First-principles data

We ran PET-OMat-S (machine-learned potential) on La$_{4}$TiCAs$_{4}$ in P$\bar{6}$m2 and found that its Voigt–Reuss–Hill shear modulus is 10.94 GPa, its Hill Young's modulus E$_{H}$ is 30.54 GPa, its elastic stiffness constant C$_{11}$ is 77.06 GPa, its elastic stiffness constant C$_{12}$ is 69.01 GPa, its elastic stiffness constant C$_{13}$ is 18.29 GPa and its elastic stiffness constant C$_{33}$ is 81.65 GPa.